Simulation summary

## tetragonal Ca2LiGa3Al4 intermetallic in P-4m2
MACE-MPA-0 (machine-learned potential) results
formation enthalpy: -0.32 eV atom⁻¹

## tetragonal FePd8 intermetallic in I4/mmm
SevenNet-0 (machine-learned potential) results
formation enthalpy: -0.03 eV atom⁻¹

## orthorhombic BAl4NAs4 in Imm2
mBEEF results
remark: doubtful: it includes the strain energy of another functional's geometry
formation enthalpy: -0.29 eV atom⁻¹

## monoclinic Sb3AsSeS2 in Cm
PET-OMat-S (machine-learned potential) results
remark: doubtful: it includes the strain energy of another functional's geometry
formation enthalpy: 0.00 eV atom⁻¹